Computed values

Formula, System, Method, Remark, Energy of the substitutional C above the most stable state of C there [eV], Energy of the interstitial C above the most stable state of C there [eV]
diffusion of C along the Σ9 (114)[1-10] symmetric tilt grain boundary of fcc Rh, -, RPBE, the same calculation in r2SCAN missed its lab check, 1.15, 0.00
C diffusion along the coincidence interface of Cu(111) with two sheets of 2H-MoS2, "19:12 surface unit cells, twist angle 6.6°, in-plane strain in MoS2 of -0.2% and -0.2%", RPBE+D4, the same calculation in r2SCAN missed its lab check; an idealized interface, 0.55, 0.00
C diffusion along the Σ5 (001) twist grain boundary in fcc Ir, -, DFT (r2SCAN), this method missed its lab check, 0.56, 0.00